First-principles data

[r²SCAN+rVV10] H-covered Si(001)-2×1, strained by −1.5% in its plane, neutral Sn atom on Si's site, 2.29 nm² cell: Hirshfeld charge of the Sn atom (in the top atomic layer) = 0.17 e, Hirshfeld charge of the Sn atom (in the second atomic layer) = 0.09 e, Hirshfeld charge of the Sn atom (in the third atomic layer (between the dimer rows)) = 0.09 e, Hirshfeld charge of the Sn atom (in the third atomic layer (under a dimer row)) = 0.08 e, Hirshfeld charge of the Sn atom (in the fourth atomic layer (between the dimer rows)) = 0.09 e, Hirshfeld charge of the Sn atom (in the fourth atomic layer (under a dimer row)) = 0.08 e